Simulation summary

HSE06 run on MoW₂Ge₃Si₃ [No. 107], (110) face, t_film = 6.9 Å finished: calculated band gap Eg = 0.0 eV
HSE06 run on Sr2Pd4P3Sb [P-4m2], Pb substituting for Sb, 1 in 4 finished: electronic DOS in a window of about ±0.4 eV centered on the Fermi energy = 0.400 states/eV per atom
r²SCAN+D3(BJ)-ATM+SOC run on TiY₈ [No. 139], (101) face, t_film = 8.8 Å (remark: doubtful: it includes the strain energy of another functional's geometry) finished: surface energy = 1.2 J m-2
AK13 run on Zn₃Mg₂SSe₄ [No. 1] finished: conduction-band effective mass = 0.31 m_e
r2SCAN run on SnHf₂ [No. 139], (001) face, t_film = 9.6 Å finished: surface energy = 2.8 J m-2
vdW-DF run on Ru2NiAgAl6 [C2], Si substituting for Al (site 4 of 6), 1 in 18 finished: electronic DOS in a window of about ±0.4 eV centered on the Fermi energy = 0.296 states/eV per atom
PET-MAD-S 1.6 (machine-learned potential) run on SnBa₄GeP₄ [No. 4] finished: V/N = 31 A^3/atom
PET-OMat-S (machine-learned potential) run on Ba2Pd6GaAl [R-3] finished: E_f = -0.6 eV per atom
r2SCAN run on SnGe2Si3N8 [Imm2], neutral Si vacancy (4-fold site), 28-atom cell, from the pure elements (remark: doubtful: the cell, or its vacuum, may be too small for this result) finished: formation energy = 8.3 eV
mBEEF run on SnPb₃S₄ [No. 11], V(Pb)× (site 3 of 3), pure-element reservoirs, 32-atom supercell (remark: doubtful: it includes the strain energy of another functional's geometry) finished: formation energy = 1.0 eV
PBEsol run on PrTiGe [P4/nmm], (100) surface, 8.0 Å film finished: total magnetic moment per atom = 0.7 μB/atom
r²SCAN+SOC run on Sn₂Ag₆Sr [No. 123], Pd(Ag) (14-fold site), substitution level 1/24 (remark: doubtful: it includes the strain energy of another functional's geometry) finished: substitution energy E_sub = -0.4 eV